Calculated properties

| compound | space group | case | method | remark | result |
|---|---|---|---|---|---|
| AsBeLi(100) surface | P4/nmm | 9.4 Å film | r2SCAN+D3(BJ) | doubtful: it includes the strain energy of another functional's geometry | surface energy σ 0.87 J/m² |
| NbAs | I41md | (110) surface, 4.8 Å film | MACE-MPA-0 (machine-learned potential) | - | surface energy σ 1.42 J/m² |
| Al2PtRh(110) surface | P4/mmm | 11.0 Å film | PBEsol | - | DOS near EF (about ±0.2 eV) 0.367 states/eV per atom |
| PbSi3 | R3m | - | PBE | - | DOS near EF (about ±0.4 eV) 0.133 states/eV per atom |